When the (100) surface of monoclinic Si2 Sn1 [C2/m, no. 12] (6.2 Å film, hydrogen-capped) is calculated with SCAN, the conduction band minimum below the vacuum level is 3.7 eV.

We ran PBE+D3(BJ) on a sheet of Bi2SSeTe [R3m] (1 layer) (remark: doubtful) and found that its conduction band minimum below the vacuum level is 4.9 eV.